Simulation summary

gaseous TeEt2 / PBE0-D3(BJ) / R(Te-C), central atom-ligand: 2.149 angstrom / intrinsic atomic orbital partial charge on the central tellurium: 0.24 e / q_Bader(Te), central atom: 0.38 e